Simulation summary

At the r²SCAN level, orthorhombic Ag3PO4 (space group Pmn2_1) shows a mean Bader basin volume (Ag) of 18.8 Å³, a mean Bader basin volume (P) of 2.9 Å³ and a mean Bader basin volume (O) of 13.3 Å³.
At the r2SCAN+U level, rhombohedral CsRb2UF6 (space group R3) shows a mean Bader basin volume (Cs) of 37.5 Å³, a mean Bader basin volume (Rb) of 27.3 Å³, a mean Bader basin volume (U) of 21.5 Å³ and a mean Bader basin volume (F) of 19.1 Å³.
At the r²SCAN level, Y4RuCd (space group F-43m) shows a mean Bader basin volume (Y) of 21.5 Å³, a mean Bader basin volume (Ru) of 36.3 Å³ and a mean Bader basin volume (Cd) of 34.8 Å³.
According to r²SCAN, tetragonal La5Rh15B4 (space group P4/mmm) has a mean Bader basin volume (La) of 17.9 Å³, a mean Bader basin volume (Rh) of 17.3 Å³ and a mean Bader basin volume (B) of 7.1 Å³.